Calculated properties

Q: What does RPBE on r2SCAN geometries give for a Sn substitutional on B in zirconium diboride (space group P6/mmm) (remark: not checked against measurements; may not be converged with the cell's size)?
A: The solution energy (against bulk Sn and bulk B) is 6.89 eV.